First-principles data

[r²SCAN+U] ZnMn2O4 [I41/amd]: net spin moment = 0.00 μB per atom
[r²SCAN+rVV10] CuAuSn [I4/mmm]: net spin moment = 0.00 μB per atom
[r2SCAN] BaAu5 [P6/mmm]: net spin moment = 0.00 μB per atom
[r2SCAN] Ta2Al4C5 [R-3m]: net spin moment = 0.00 μB per atom
[r2SCAN] Pd5In2Al [Pbam]: net spin moment = 0.00 μB per atom
[r2SCAN] ScOs2Si2 [I4/mmm]: net spin moment = 0.00 μB per atom
[r2SCAN] ScNi2Si3 [I4/mmm] (remark: the magnetic order is undecided): net spin moment = 0.06 μB per atom
[r2SCAN] Sc3P2 [Pnma] (remark: the magnetic order is undecided): net spin moment = 0.17 μB per atom
[r2SCAN] Ba2PtB10 [Pbam]: net spin moment = 0.00 μB per atom
[r2SCAN] CrB2 [R-3m] (remark: the magnetic order is undecided): net spin moment = 0.00 μB per atom
[r²SCAN+U] ilmenite-type MnSnO3 [R-3]: net spin moment = 0.00 μB per atom
[r2SCAN] CaCN2 [R-3m]: net spin moment = 0.00 μB per atom
[r2SCAN] MgGa2 [P63/mmc]: net spin moment = 0.00 μB per atom
[r2SCAN] Fe2TaAl [P4/mmm]: net spin moment = 0.00 μB per atom
[r2SCAN] Li3Pd4Bi [I4/mmm]: net spin moment = 0.00 μB per atom
[r²SCAN+U+rVV10] Al2VO5 [Cmcm] (remark: the magnetic order is undecided): net spin moment = 0.12 μB per atom
[r²SCAN+rVV10] HfBi [Cmcm]: net spin moment = 0.00 μB per atom
[HSE06] V2O5 [Pmmn]: net spin moment = 0.00 μB per atom
[r2SCAN] SrSbF5 [Pbcm]: net spin moment = 0.00 μB per atom
[r²SCAN+rVV10] CaYBiSe4 [P2/m]: net spin moment = 0.00 μB per atom
[r2SCAN] La2O3 [R-3]: net spin moment = 0.00 μB per atom
[r²SCAN+rVV10] Ba3(AsO4)2 [R-3m]: net spin moment = 0.00 μB per atom
[r²SCAN+U] delafossite CuGaO2 [R-3m]: net spin moment = 0.00 μB per atom
[r2SCAN] orthoferrite SmFeO3 (remark: 4f moments left out): net spin moment = 0.00 μB per atom [observed: saturation moment per atom = 0.0082 μB (orthoferrite, in a saturating field, weak ferromagnetic moment of canted antiferromagnet)]